First-principles data

According to r2SCAN+rVV10, AgCrTe2 in R3m, #160 (remark: may be too low, without LO-TO splitting) has a highest phonon frequency of 240 cm-1.

According to r2SCAN, IrO2F in Cc, #9 (remark: may be too low, without LO-TO splitting) has a highest phonon frequency of 793 cm-1.

According to r2SCAN, FeCo6Al5 in Cmmm has a highest phonon frequency of 418 cm-1, a mean phonon frequency of 269 cm-1, a Debye temperature of the mean phonon frequency of 515 K, a widest phonon gap of 16 cm-1, a zero point energy of 49.9 meV/atom and an isochoric specific heat at 298 K of 0.475 J/(g K).

According to r2SCAN, MgZn2F6 in P-31m, #162 has a highest phonon frequency of 534 cm-1, a highest longitudinal phonon frequency at gamma of 534 cm-1, a mean phonon frequency of 278 cm-1, a Debye temperature of the mean phonon frequency of 533 K, a widest phonon gap of 0 cm-1 and a zero point energy of 51.7 meV/atom.

According to r2SCAN, CaIn2 in P63/mmc has a highest phonon frequency of 192 cm-1, a mean phonon frequency of 120 cm-1, a Debye temperature of the mean phonon frequency of 231 K, a widest phonon gap of 0 cm-1, a zero point energy of 22.4 meV/atom and an isochoric specific heat at 298 K of 0.269 J/(g K).

According to r2SCAN+rVV10, Cs3Bi2Cl9 in P-3m1 has a highest phonon frequency of 294 cm-1.

According to r2SCAN, YO(OH) in P21/m has a highest phonon frequency of 3813 cm-1, a highest longitudinal phonon frequency at gamma of 3813 cm-1, a mean phonon frequency of 644 cm-1, a Debye temperature of the mean phonon frequency of 1235 K, a widest phonon gap of 2973 cm-1 and a zero point energy of 119.8 meV/atom.

At the r2SCAN level, Sc2S3 in C2/c, #15 shows a highest phonon frequency of 408 cm-1, a highest longitudinal phonon frequency at gamma of 408 cm-1, a mean phonon frequency of 226 cm-1, a Debye temperature of the mean phonon frequency of 433 K, a widest phonon gap of 0 cm-1 and a zero point energy of 42.0 meV/atom.

At the r2SCAN level, Ba3Pt2O9 in R-3c, #167 (remark: may be too low, without LO-TO splitting) shows a highest phonon frequency of 671 cm-1.

According to r2SCAN, alpha-Zr2O(PO4)2 in C2/m has a highest phonon frequency of 1255 cm-1, a highest longitudinal phonon frequency at gamma of 1255 cm-1, a mean phonon frequency of 484 cm-1, a Debye temperature of the mean phonon frequency of 928 K, a widest phonon gap of 243 cm-1 and a zero point energy of 90.0 meV/atom.

According to r2SCAN, CaBiRuO6 in P-31c has a highest phonon frequency of 657 cm-1, a mean phonon frequency of 344 cm-1, a Debye temperature of the mean phonon frequency of 660 K, a widest phonon gap of 58 cm-1, a zero point energy of 64.0 meV/atom and an isochoric specific heat at 298 K of 0.391 J/(g K).

According to r2SCAN, CaAg2V4O12 in P4/nbm, #125 has a highest phonon frequency of 974 cm-1, a highest longitudinal phonon frequency at gamma of 963 cm-1, a mean phonon frequency of 369 cm-1, a Debye temperature of the mean phonon frequency of 709 K, a widest phonon gap of 119 cm-1 and a zero point energy of 68.7 meV/atom.

At the r2SCAN+U level, LiYMo3O8 in P3m1 shows a highest phonon frequency of 815 cm-1, a highest longitudinal phonon frequency at gamma of 815 cm-1, a mean phonon frequency of 374 cm-1, a Debye temperature of the mean phonon frequency of 717 K, a widest phonon gap of 88 cm-1 and a zero point energy of 69.5 meV/atom.

At the r2SCAN level, K2S2O7 in C2/c, #15 shows a highest phonon frequency of 1343 cm-1, a highest longitudinal phonon frequency at gamma of 1343 cm-1, a mean phonon frequency of 463 cm-1, a Debye temperature of the mean phonon frequency of 887 K, a widest phonon gap of 243 cm-1 and a zero point energy of 86.0 meV/atom.

According to r2SCAN, BaCu3InS4 in Ama2 has a highest phonon frequency of 344 cm-1 and a highest longitudinal phonon frequency at gamma of 344 cm-1.

At the r2SCAN level, GaPSeS3 in P1, #1 shows a highest phonon frequency of 566 cm-1, a highest longitudinal phonon frequency at gamma of 566 cm-1, a mean phonon frequency of 245 cm-1, a Debye temperature of the mean phonon frequency of 471 K, a widest phonon gap of 90 cm-1 and a zero point energy of 45.6 meV/atom.

At the r2SCAN+rVV10 level, MgZnSnSe4 in I-4 shows a highest phonon frequency of 316 cm-1, a highest longitudinal phonon frequency at gamma of 316 cm-1, a mean phonon frequency of 158 cm-1, a Debye temperature of the mean phonon frequency of 302 K, a widest phonon gap of 16 cm-1 and a zero point energy of 29.3 meV/atom.

According to r2SCAN+U, hexagonal Rb2MnF6 has a highest phonon frequency of 667 cm-1, a mean phonon frequency of 261 cm-1, a Debye temperature of the mean phonon frequency of 501 K, a widest phonon gap of 154 cm-1, a zero point energy of 48.6 meV/atom and an isochoric specific heat at 298 K of 0.557 J/(g K).

At the r2SCAN level, BaMg2(PO4)2 in R-3, #148 shows a highest phonon frequency of 1173 cm-1, a mean phonon frequency of 477 cm-1, a Debye temperature of the mean phonon frequency of 915 K, a widest phonon gap of 295 cm-1, a zero point energy of 88.7 meV/atom and an isochoric specific heat at 298 K of 0.571 J/(g K).

At the r2SCAN level, Mg3V2Al18 in Fd-3m, #227 shows a highest phonon frequency of 423 cm-1, a mean phonon frequency of 241 cm-1, a Debye temperature of the mean phonon frequency of 463 K, a widest phonon gap of 14 cm-1, a zero point energy of 44.9 meV/atom and an isochoric specific heat at 298 K of 0.770 J/(g K).

At the r2SCAN+U level, Sr4FeNbO8 in Cmmm, #65 shows a highest phonon frequency of 835 cm-1, a mean phonon frequency of 285 cm-1, a Debye temperature of the mean phonon frequency of 547 K, a widest phonon gap of 16 cm-1, a zero point energy of 53.1 meV/atom and an isochoric specific heat at 298 K of 0.463 J/(g K).

According to r2SCAN, KCrO3Cl in P21/c has a highest phonon frequency of 1045 cm-1, a highest longitudinal phonon frequency at gamma of 1045 cm-1, a mean phonon frequency of 325 cm-1, a Debye temperature of the mean phonon frequency of 623 K, a widest phonon gap of 485 cm-1 and a zero point energy of 60.4 meV/atom.

According to r2SCAN, LiPrO2 in P2_1/c, #14 has a highest phonon frequency of 667 cm-1, a highest longitudinal phonon frequency at gamma of 667 cm-1, a mean phonon frequency of 321 cm-1, a Debye temperature of the mean phonon frequency of 615 K, a widest phonon gap of 17 cm-1 and a zero point energy of 59.6 meV/atom.

At the r2SCAN level, CuZnP2O7 in P-1, #2 shows a highest phonon frequency of 1239 cm-1, a highest longitudinal phonon frequency at gamma of 1239 cm-1, a mean phonon frequency of 486 cm-1, a Debye temperature of the mean phonon frequency of 933 K, a widest phonon gap of 173 cm-1 and a zero point energy of 90.4 meV/atom.